Simulation summary

Nb3W3Mo (Cm), neutral W vacancy (site 1 of 3), 28-atom cell, from the pure elements | r2SCAN meta-GGA | defect formation energy 3.94 eV
Ba5InSi2 (Fmmm), Al_In, substitution level 1/4 | HSE06 hybrid DFT | N(E) within ~0.4 eV of E_F 0.687 states/eV per atom
CoCu6Al(11-20) slab (R-3m), t_film = 6.0 Å | HISS | vacuum work function 4.72 eV
Ni (Fm-3m), W_Ni, substitution level 1/27 | PBEsol+DMFT | maximum dynamically screened moment of a d shell in the paramagnetic state 0.300 Bohr magnetons | max. d-shell μ_inst 1.039 Bohr magnetons
CoPtSe4 (P1) | SOGGA (remark: doubtful: it includes the strain energy of another functional's geometry) | formation energy per atom -0.37 eV per atom
PtPdCu2 (Fm-3m) | DFT-LDA (remark: doubtful: it includes the strain energy of another functional's geometry) | formation energy per atom -0.08 eV per atom
Mg2AuAg (P4/mmm), V_Mg (q = 0), supercell size: 32 atoms, reference: pure elements | HSE06 hybrid DFT (remark: doubtful: it includes the strain energy of another functional's geometry) | defect formation energy 1.58 eV
YPd2Ge2 (I4/mmm) | optB88-vdW | theoretical VBM–CBM gap 0.00 eV
MgPb3S3Se (Cm) | MACE-MPA-0 (machine-learned potential) | cell volume per atom 25.8 Å^3/atom
CsPdBr3 (C2/m), (010) surface, 16.1 Å film | mBEEF (remark: doubtful: it includes the strain energy of another functional's geometry) | γ_surf 0.08 J m-2
CeRu2P2 (I4/mmm) | r2SCAN meta-GGA | formation energy per atom -1.10 eV per atom
La5RuSn2(010) slab (Pbam), t_film = 12.5 Å | r²SCAN+D3(BJ)+SOC (remark: doubtful: it includes the strain energy of another functional's geometry) | γ_surf 1.03 J m-2